First-principles data

According to MACE-MPA-0 (machine-learned potential), AuNiPdSn [P3m1, no. 156] has an E_form of -0.1 eV/atom. According to PBEsol, TiSi2-type TiGe2(001) (thickness t = 6.6 Å) has a density of states within about 0.2 eV of the Fermi energy of 1.031 states/eV per atom. According to LDA, Pb-site Bi in PbTiO3 [Pm, no. 6] (1 of 6 replaced) (remark: doubtful) has a net spin magnetic moment per cell of 0.000 μB and a maximum spin magnetic moment on a single atom of 0.000 μB. At the PBEsol level, Zr2CAl MAX phase(10-10) [P6_3/mmc, no. 194] (thickness t = 8.5 Å) shows a vacuum work function of 3.8 eV. At the PBE+D3(BJ) level, In3GaTeSe3 [P3m1, no. 156] shows a modulus of rigidity (Hill average) of 15.62 GPa, an isotropic Young's modulus in the Voigt–Reuss–Hill (VRH) scheme of 39.36 GPa, a C11 of 65.42 GPa and a C12 of 21.42 GPa. At the LDA level, Pt-site Ir (11-fold site) in Pt5SbSi [P4/mmm, no. 123] (10% Ir substitution) shows a lattice parameter along the a axis of 3.941 Å, a c lattice constant of 7.055 Å, a doped-site bond distance d_avg, averaged over the 2 nearest neighbours of 2.468 Å and a per-atom volume change ΔV/V0 of -0.463 %. According to MS2, Ge3Si(11-20) [R3m, no. 160] (H-passivated thin film, t = 9.9 Å) (remark: doubtful: it includes the strain energy of another functional's geometry) has a γ (relative to bulk and molecular H2) of 0.218 J m⁻². At the PBE level, La4N3H2F [P2/m, no. 10] shows a theoretical energy gap of 1.0 eV. According to PET-OMAD-S (machine-learned potential), the (010) surface of Ge2STe [Cm] (4.0 Å film) has a surface energy per unit area of 0.3 J m⁻². According to PBE, Pb4SnSeTe4 [R3m, no. 160] (remark: doubtful) has a hole effective mass mh* harmonically averaged over directions of 0.111 m₀. At the WC level, LaLuRh6B4 [P6/mmm, no. 191] shows a density of states within about 0.4 eV of the Fermi energy of 0.381 states/eV per atom. At the r²SCAN level, Al2GaP2As(11-20) [P3m1, no. 156] (thickness t = 5.9 Å) shows a theoretical direct band gap of 0.815 eV.